{"formula": "bare (0001) β-Si3N4", "case": "surface N atom (bonded to 2 Si, and to Al of the adsorbate; 0.4 Å below the adsorbate-free surface's top heavy atom; one of 3 alike) beside reacted AlMe2Cl (split into Al (on N), 2 × CH3 (on Si) and Cl (on Si)), surface coverage 0.67 nm⁻²", "xc": "r²SCAN on r²SCAN+rVV10 geometries", "remark": "the surface is metastable, as it has a lower form; other products may be lower", "net Bader charge of the nitrogen atom in the ground state [e]": -2.29, "N Bader charge (core-hole state, incl. hole charge) [e]": -1.72, "full span of initial-state N 1s XPS shifts within the set of like atoms (highest − lowest) [eV]": 0.19}